Computed values

compound & symmetry & system & functional & result \\
\hline
Sc2Ir6B & Fm-3m & Y substituting for Sc, 1 in 8 & HSE06 & substitution energy 0.66 eV \\
RuAgCuO4 & Imma & - & r²SCAN & density of states within about 0.4 eV of the Fermi level 0.235 states/eV per atom; spin polarisation near the Fermi level -11.10 %; largest spin moment on one atom 1.600 μB \\
TiV3N4 (titanium vanadium nitride) & Pm-3m, #221 & - & LDA & density of states within about 0.4 eV of the Fermi level 0.714 states/eV per atom \\
pyrite-type SiN2 & - & platinum-for-silicon substitution, 1 in 8 & evGW@r2SCAN & calculated widest gap near the Fermi level 5.425 eV; calculated gap between filled and empty levels 5.425 eV \\